First-principles data

CrAs in P63/mmc by DFT (r2SCAN) -> chromium electric field gradient (Vzz) -0.79 ×10²¹ V/m², η of the EFG at Cr 0.01, absolute value of the nuclear quadrupole coupling constant of chromium 2.86 MHz, highest Cr NQR frequency 1.43 MHz, arsenic electric field gradient (Vzz) 3.23 ×10²¹ V/m², η of the EFG at As 0.00
Fe2Ni2Cu in C2/m by DFT (r2SCAN) -> iron electric field gradient (Vzz) -1.40 ×10²¹ V/m², η of the EFG at Fe 0.47, nickel electric field gradient (Vzz) -1.92 ×10²¹ V/m², η of the EFG at Ni 0.07, absolute value of the nuclear quadrupole coupling constant of nickel 7.54 MHz, highest Ni NQR frequency 3.77 MHz
Ta4Cr3Fe in Pmmm by DFT (r2SCAN) -> iron electric field gradient (Vzz) 1.90 ×10²¹ V/m², η of the EFG at Fe 0.19
LaY4S5 in Immm by DFT (r2SCAN) -> lanthanum electric field gradient (Vzz) -6.79 ×10²¹ V/m², η of the EFG at La 0.45, absolute value of the nuclear quadrupole coupling constant of lanthanum 33.8 MHz, highest La NQR frequency 7.10 MHz
Rb3NdAc2S6 in C2/m by r²SCAN+rVV10 -> actinium electric field gradient (Vzz) 15.7 ×10²¹ V/m², η of the EFG at Ac 0.01
Rb2KAg3P2 in R-3m by r²SCAN+rVV10 -> rubidium electric field gradient (Vzz) 1.53 ×10²¹ V/m², η of the EFG at Rb 0.00, absolute value of the nuclear quadrupole coupling constant of rubidium 4.95 MHz, highest Rb NQR frequency 2.48 MHz, potassium electric field gradient (Vzz) -1.00 ×10²¹ V/m², η of the EFG at K 0.00
Mg8PdGa2 in C2/m by DFT (r2SCAN) -> palladium electric field gradient (Vzz) -2.47 ×10²¹ V/m², η of the EFG at Pd 0.15, absolute value of the nuclear quadrupole coupling constant of palladium 39.4 MHz, highest Pd NQR frequency 11.8 MHz, gallium electric field gradient (Vzz) 3.03 ×10²¹ V/m², η of the EFG at Ga 0.69
CdNiF4 in Cmmm by r²SCAN+U -> cadmium electric field gradient (Vzz) 0.093 ×10²¹ V/m², η of the EFG at Cd 0.20, nickel electric field gradient (Vzz) -3.17 ×10²¹ V/m², η of the EFG at Ni 0.12, absolute value of the nuclear quadrupole coupling constant of nickel 12.4 MHz, highest Ni NQR frequency 6.22 MHz
tetragonal erbium digermanate by DFT (r2SCAN) -> germanium electric field gradient (Vzz) -8.33 ×10²¹ V/m², η of the EFG at Ge 0.48, absolute value of the nuclear quadrupole coupling constant of germanium 39.5 MHz, highest Ge NQR frequency 6.46 MHz
Na4PbSi2Te6 in C2 by r²SCAN+rVV10 -> lead electric field gradient (Vzz) 0.74 ×10²¹ V/m², η of the EFG at Pb 0.57, silicon electric field gradient (Vzz) -2.70 ×10²¹ V/m², η of the EFG at Si 0.07
Sr2Bi4Sb in Fmmm by r²SCAN+rVV10 -> strontium electric field gradient (Vzz) 3.16 ×10²¹ V/m², η of the EFG at Sr 0.45, absolute value of the nuclear quadrupole coupling constant of strontium 23.3 MHz, highest Sr NQR frequency 3.82 MHz, antimony electric field gradient (Vzz) 24.8 ×10²¹ V/m², η of the EFG at Sb 0.05
Cd2As3At in C2/c by r²SCAN+rVV10 -> cadmium electric field gradient (Vzz) -13.3 ×10²¹ V/m², η of the EFG at Cd 0.70, astatine electric field gradient (Vzz) -46.6 ×10²¹ V/m², η of the EFG at At 0.17
RhPt5Zn6 in P2/m by DFT (r2SCAN) -> rhodium electric field gradient (Vzz) 6.58 ×10²¹ V/m², η of the EFG at Rh 0.14
ScPt2Sn in Pmmn by DFT (r2SCAN) -> scandium electric field gradient (Vzz) 0.37 ×10²¹ V/m², η of the EFG at Sc 0.69, absolute value of the nuclear quadrupole coupling constant of scandium 1.94 MHz, highest Sc NQR frequency 0.396 MHz, tin electric field gradient (Vzz) -8.25 ×10²¹ V/m², η of the EFG at Sn 0.05
Sn(SCN)F in Pnma by r²SCAN+rVV10 -> fluorine electric field gradient (Vzz) -6.77 ×10²¹ V/m², η of the EFG at F 0.27
RbZnScCl6 in P-31c by r²SCAN+rVV10 -> chlorine electric field gradient (Vzz) -6.34 ×10²¹ V/m², η of the EFG at Cl 0.53, absolute value of the nuclear quadrupole coupling constant of chlorine 12.5 MHz, highest Cl NQR frequency 6.54 MHz
BiSnSbO6 in P312 by DFT (r2SCAN) -> antimony electric field gradient (Vzz) 4.77 ×10²¹ V/m², η of the EFG at Sb 0.00, absolute value of the nuclear quadrupole coupling constant of antimony 62.6 MHz, highest Sb NQR frequency 18.8 MHz, oxygen electric field gradient (Vzz) -9.35 ×10²¹ V/m², η of the EFG at O 0.47
Rb2Sc2SnS6 in C2/m by r²SCAN+rVV10 -> rubidium electric field gradient (Vzz) -7.37 ×10²¹ V/m², η of the EFG at Rb 0.04, absolute value of the nuclear quadrupole coupling constant of rubidium 23.8 MHz, highest Rb NQR frequency 11.9 MHz, scandium electric field gradient (Vzz) 0.49 ×10²¹ V/m², η of the EFG at Sc 0.10
MnAl2I2Cl6 in C2/m by r²SCAN+U+rVV10 -> manganese electric field gradient (Vzz) -1.86 ×10²¹ V/m², η of the EFG at Mn 0.42, absolute value of the nuclear quadrupole coupling constant of manganese 14.8 MHz, highest Mn NQR frequency 4.30 MHz, aluminum electric field gradient (Vzz) -1.88 ×10²¹ V/m², η of the EFG at Al 0.33
CaYS2 in P6_3/mmc by DFT (r2SCAN) -> sulfur electric field gradient (Vzz) -0.68 ×10²¹ V/m², η of the EFG at S 0.00, absolute value of the nuclear quadrupole coupling constant of sulfur 1.15 MHz, highest S NQR frequency 0.574 MHz
Hf3Ni2CuAl3 in P-62m by DFT (r2SCAN) -> hafnium electric field gradient (Vzz) 13.8 ×10²¹ V/m², η of the EFG at Hf 0.97, absolute value of the nuclear quadrupole coupling constant of hafnium 1122 MHz, highest Hf NQR frequency 216 MHz, nickel electric field gradient (Vzz) 2.45 ×10²¹ V/m², η of the EFG at Ni 0.00
BaCeAlS4 in P21/m by r²SCAN+rVV10 -> barium electric field gradient (Vzz) -6.29 ×10²¹ V/m², η of the EFG at Ba 0.34, absolute value of the nuclear quadrupole coupling constant of barium 35.9 MHz, highest Ba NQR frequency 18.3 MHz, aluminum electric field gradient (Vzz) -0.61 ×10²¹ V/m², η of the EFG at Al 0.60
Y3NiIr2In3 in P-62m by DFT (r2SCAN) -> yttrium electric field gradient (Vzz) 4.79 ×10²¹ V/m², η of the EFG at Y 0.89, nickel electric field gradient (Vzz) 2.52 ×10²¹ V/m², η of the EFG at Ni 0.00, absolute value of the nuclear quadrupole coupling constant of nickel 9.86 MHz, highest Ni NQR frequency 4.93 MHz
manganic fluoride in Pbam by r²SCAN+U -> manganese electric field gradient (Vzz) 4.30 ×10²¹ V/m², η of the EFG at Mn 0.95, absolute value of the nuclear quadrupole coupling constant of manganese 34.3 MHz, highest Mn NQR frequency 9.14 MHz